First-principles data

compound	symmetry	system	method	remark	result
monoclinic HfO2	No. 14	N–Si complex (N_O–Si_Hf), global-minimum configuration found for each charge state	r2SCAN	not checked against measurements	relaxation volume (charge state +2, electron reservoir at the VBM) 1.5 Å³; relaxation volume ΔV_rel of the +2 charge state, Fermi energy at the conduction band edge 3.2 Å³
bilayer WS2 (0° twist, sliding from AbA BcB to AbA CaC)	-	in-plane lattice strained +1% along both axes, site letters run upward, cations lowercase and anions uppercase	r²SCAN+rVV10	not checked against measurements	in-plane lattice constant held at that of the equally strained single layer 3.205 angstrom; electrostatic potential step change (top − bottom, in vacuum) 112.4 mV; switchable 2D polarisation (half the magnitude of the change in vertical dipole per unit area) 0.497 pC/m; layer-layer binding energy 21.26 meV/Å^2; sliding activation barrier Ea 14.36 meV per unit cell; sliding energy barrier per unit area 1.614 meV/Å^2
non-crystalline AlF3	-	ligand transfer F* + AlCl(CH3)2 → CH3* + AlFCl(CH3), which hands CH3 to a top Al atom (originally bonded to 5 F), 1.39 nm² surface cell	HSE06-D3(BJ)//r²SCAN+rVV10	not checked against measurements; one site of one small amorphous model	E_ads before reaction (negative = bound) -2.13 eV; E_rxn, isolated reactants to isolated products -0.08 eV; ΔE_rxn (separated reactants → adsorbed products, before desorption) -1.82 eV; product desorption energy 1.74 eV
Si(100)-(2×1):H with one H on each dimer atom	-	etch step (*Si)2(*SiH)SiH + HF(g) + HF(g) → (*Si)2(*SiH)SiF + HF(g) + H2(g) (HF replacing H, with a second HF as the proton's relay), 1.18 nm² surface cell	r²SCAN+rVV10	-	Si-F separation at the saddle point (bond formed in the reaction) 2.04 angstrom; F-H separation at the saddle point (bond formed in the reaction) 1.10 angstrom; H-H distance at the transition state (a bond that the reaction forms) 0.91 Å; F-H distance at the transition state, a bond that the reaction breaks, shorter of two 1.18 angstrom; F-H interatomic distance at the saddle point, longer of two bonds the reaction breaks 1.28 angstrom; r(Si-H) at the TS, bond broken 1.70 angstrom
ZnO (P63mc) with Ge on 1.39% of the Zn sites (5.9×10²⁰ cm⁻³)	-	periodic array of neutral dopants, at the undoped r2SCAN lattice, no spin-orbit coupling	r2SCAN	not checked against measurements	EF − EC 1.228 eV
amorphous ternary oxide containing indium and zinc in a mole ratio of 1 to 3	-	hydroxyl's O at interstitial H (charge -1; with two electrons trapped on metals)	LAK ΔSCF on r²SCAN geometries	a learned potential made the glass; most sites may ionize in a larger cell; some sites include a lasting rearrangement of the glass; most sites are probably less stable than at charge +1	1-sigma scatter of the oxygen 1s core-electron binding energy shift (ΔCEBE) across 16 sites 0.51 eV
the gas-phase dissociative electron attachment e⁻ + SO(OH) → S(OH)⁻ + O	-	-	PBE0-D3(BJ)//ωB97X-D3(BJ)	not checked against measurements	0 K thermochemical threshold energy 3.49 eV
bare Ag(111)	-	ordered monolayer of the thiol C4H10S (R-SH → RS* + ½ H2, R = butyl)	rev-vdW-DF2	not checked against measurements; without the metal adatoms that real thiolates bind; a small difference, which magnifies errors	reaction energy ΔEr per molecule inserted into the monolayer (from 3.97 to 4.63 molecules/nm², negative if downhill) -0.9 eV; reaction energy ΔEr per molecule inserted into the monolayer (from 4.63 to 5.56 molecules/nm², negative if downhill) -0.7 eV
zinc-blende GeSi	-	Ca-on-Si substitution, ordered cell, q = 0, Ca relaxed off-site	r2SCAN	rough, as its electronic state depends on the k-points; rough, as an atom is too loosely held to be harmonic; sensitive to a small gap between the defect's levels	Ca self-force constant along the softest principal axis 3.4 eV/Å²; on-site force constant of Ca along the intermediate principal axis 5.1 eV/Å²; largest eigenvalue of the on-site force-constant matrix of Ca 9.8 eV/Å²
the gas-phase dissociative ionization e⁻ + SiH3(vinyl) → SiH2(vinyl)⁺ + H + 2 e⁻	-	-	ωB97M-V//ωB97X-D3(BJ)	not checked against measurements	0 K thermochemical threshold energy 10.88 eV
cubic SiC	No. 216	slip by 1/6[11-2] on the (111) plane, slip between the narrowly spaced planes (glide set), 10×10²⁰ valence-band holes per cubic centimetre	r2SCAN	not checked against measurements	unstable stacking energy, atoms relaxed only perpendicular to the fault plane 2528 mJ/m²; normalised shear displacement at the peak of the γ-line, out-of-plane relaxation only 0.5; ideal shear strength (atoms relaxed only normal to the slip plane) 44.30 GPa; γ-surface energy at the full slip vector, atoms relaxed only perpendicular to the slip plane 6.7 mJ/m²
NH2NH* dissociation to NH2N* + H* at the (211) surface of rhodium	-	-	harmonic transition-state theory on optB88-vdW//rev-vdW-DF2	the same calculation in rev-vdW-DF2 missed its lab check on barriers	log₁₀ of the forward rate constant kf (s⁻¹) at 200 °C 4.3; log₁₀ of the forward rate constant kf (s⁻¹) at 300 °C 6.2; log₁₀ of the forward rate constant kf (s⁻¹) at 400 °C 7.6; 300 °C reverse rate constant per site at unit coverages, log10(k/s⁻¹) 3.5